Calculations on AlGa2Te3 (C2/m) with r²SCAN+rVV10 yield a dNN(Ga–Ga) of 2.42 Å, a dNN(Al–Al) of 2.55 Å and a shortest Ga–Te distance of 2.65 Å.
With r²SCAN+rVV10, we obtain for Cl12Re2S (P21/m) a shortest S–Cl distance of 2.00 Å and a shortest Re–Cl distance of 2.28 Å.
With r²SCAN+U, we obtain for Ca3Mn2CmO8 (P4mm) a shortest Mn–O distance of 1.89 Å, a shortest Ca–O distance of 2.20 Å and a minimum Cm–O interatomic distance of 2.22 Å.
Calculations on MoO6Sr2Y double perovskite with r²SCAN+U yield a shortest Mo–O distance of 1.92 Å, a shortest Y–O distance of 2.21 Å and a shortest Sr–O distance of 2.51 Å.